First-principles data

Compound & Space group & System & Functional & Change in total supercell magnetisation on introducing a vacancy [Bohr magnetons] \\
\hline
Ag3SiS4 & I-42m & neutral Ag vacancy (VAg) & r2SCAN+rVV10 & 0.00 \\